First-principles data

Compound, Symmetry, Theory, Theoretical band gap [eV], measured
cadmium monochloride (CdCl), C2/m, evGW0, 3.43, -
LiGeCl3, P63, hybrid DFT (HSE06), 4.70, -
Ca3RhN3, P63/m, DFT (r2SCAN), 0.00, -
Ba2Ga3SnH3, P3m1, DFT (PBE), 0.00, -
titanyl bromide (TiOBr2), Imm2, hybrid DFT (HSE06), 2.67, -
zinc disulfide (ZnS2), Pa-3, hybrid DFT (HSE06), 2.50, band gap 2.7 eV
kesterite-type CZTS, -, DFT (r2SCAN), 0.47, -
manganese sulfide (MnS), P63/mmc, r²SCAN+rVV10, 1.02, -
calcium nitride (Ca3N2), Pbcn, GW (G0W0@r²SCAN), 2.40, "Ca3N2 (α, anti-bixbyite, Ia-3): band gap 1.55 eV"
TlBa3N3, P63/m, hybrid DFT (HSE06), 1.14, -
Li2MgH4, Pbam, DD-RSH-CAM, 5.87, -
ThMgAsN, P4/nmm, hybrid DFT (HSE06), 1.63, -